Calculated properties

| formula | symmetry | case | theory | calculated energy band gap [eV] |
|---|---|---|---|---|
| (110)-oriented Al1 Ir1 Rh1 Zn1 surface | F-43m, cubic | 8.4 Å slab | HSE06 | 0.00 |
| (110)-oriented Nb1 Ru4 Y3 surface | P4/mmm, tetragonal | 4.6 Å slab | HISS | 0.00 |